Compound; Case; Theory; Result
single Pt atom on unsupported 1H-phase MoSe₂ monolayer with one Mo atom removed; where it lands; r²SCAN+rVV10; "Bader charge of Pt -0.04 e; Hirshfeld moment of Pt 0.00 μB; net spin moment 0 μB; shortest Pt-Se distance 2.44 Å; shortest Pt-Mo distance 2.87 Å"
one Pt atom on free-standing monolayer 1H-MoS2 with a vacancy of one Mo and three of its S neighbours (cut from the upper face); where it lands from above; r²SCAN+rVV10; "Bader charge of Pt -0.15 e; Hirshfeld moment of Pt 0.00 μB; net spin moment 0 μB; shortest Pt-S distance 2.26 Å; shortest Pt-Mo distance 2.70 Å"